{"formula": "tetragonal intermetallic Mg5Hf3", "sg": "P4/mmm, No. 123", "xc": "r²SCAN", "shear modulus G [GPa]": 22.6, "elastic modulus [GPa]": 59.2, "negative ratio of transverse to axial strain": 0.31, "ρ_calc [g/cm3]": 6.09, "bulk modulus [GPa]": 46.8, "A^U": 7.8}
{"formula": "CaIrGe3", "sg": "I4mm", "xc": "r²SCAN", "mean Bader charge on calcium atoms [e]": 1.44, "mean Bader charge on iridium atoms [e]": -1.27, "mean Bader charge on germanium atoms [e]": -0.06}
{"formula": "tetragonal intermetallic SrPdPtSn2", "sg": "P4/nmm, No. 129", "xc": "r²SCAN", "nearest-neighbour Pd–Sn distance [Å]": 2.66, "nearest-neighbour Pt–Sn distance [Å]": 2.67, "nearest-neighbour Sr–Pt distance [Å]": 3.51}
{"formula": "monoclinic calcium silver uranium sulfide CaAg2US4", "sg": "Cm, No. 8", "xc": "r²SCAN", "electron effective mass m* [mₑ]": 5.70}
{"formula": "monoclinic strontium nickel fluoride SrNiF5", "sg": "C2/c, No. 15", "xc": "r²SCAN+U", "ρ_calc [g/cm3]": 3.77}
{"formula": "Sn2P5O15", "sg": "Pc", "xc": "r²SCAN", "K/μ": 1.93, "longitudinal elastic wave velocity (vl) [km s⁻¹]": 4.54, "sound velocity vT (shear mode) [km s⁻¹]": 2.51, "mean sound velocity vm [km s⁻¹]": 2.80, "Debye temperature TD [K]": 345, "amorphous limit of the lattice thermal conductivity [W m⁻¹ K⁻¹]": 0.91}
{"formula": "CaBi(BF4)F6", "sg": "P21/c", "xc": "r²SCAN", "hull distance [meV per atom]": 0.0, "cohesive energy [eV/atom]": 4.38, "ρ_calc [g/cm3]": 4.13, "ΔHf (incl. SOC) [eV/atom]": -2.855}
{"formula": "monoclinic francium plutonium fluoride FrPu2F8", "sg": "C2/m, No. 12", "xc": "r²SCAN", "mean atomic volume [Å^3/atom]": 16.7}
{"formula": "tetragonal titanium rhodium zinc germanide TiRh4Zn2Ge", "sg": "P4/mmm, No. 123", "xc": "r²SCAN", "shear modulus G [GPa]": 77.1, "elastic modulus [GPa]": 207, "negative ratio of transverse to axial strain": 0.34, "ρ_calc [g/cm3]": 10.1, "bulk modulus [GPa]": 214, "A^U": 0.61}
{"formula": "CdSn4(PO4)6", "sg": "R-3", "xc": "r²SCAN", "formation energy [eV/atom]": -2.18}
{"formula": "NiCu8Zn3", "sg": "Pm", "xc": "r²SCAN", "bulk modulus B [GPa]": 151}
{"formula": "monoclinic intermetallic MgIn4Ga", "sg": "C2/m, No. 12", "xc": "r²SCAN", "bulk modulus B [GPa]": 46}
{"formula": "rhombohedral rubidium mercury uranium iodide RbHg2UI6", "sg": "R-3, No. 148", "xc": "r²SCAN+U", "mean atomic volume [Å^3/atom]": 47.7}
{"formula": "BaPd2SnSb", "sg": "P21/m", "case": "119Sn Mössbauer spectrum", "xc": "r²SCAN", "δ(Sn) relative to CaSnO3 or SnO2 [mm/s]": 1.97, "ΔEQ(Sn) [mm/s]": 1.12, "Vzz(Sn) [×10²¹ V/m²]": -13.5, "Sn quadrupolar asymmetry parameter ηQ": 0.04}
{"formula": "orthorhombic Pt3GeBi2", "sg": "Cmcm, No. 63", "xc": "r²SCAN", "shear modulus G [GPa]": 32.3, "elastic modulus [GPa]": 89.2, "negative ratio of transverse to axial strain": 0.38, "ρ_calc [g/cm3]": 14.3, "bulk modulus [GPa]": 121, "A^U": 0.61}
{"formula": "orthorhombic intermetallic Hf3Fe2Ga6", "sg": "Pmmn, No. 59", "xc": "r²SCAN", "average QTAIM atomic volume of Hf [Å³]": 14.8, "average QTAIM atomic volume of Fe [Å³]": 13.7, "average QTAIM atomic volume of Ga [Å³]": 17.3}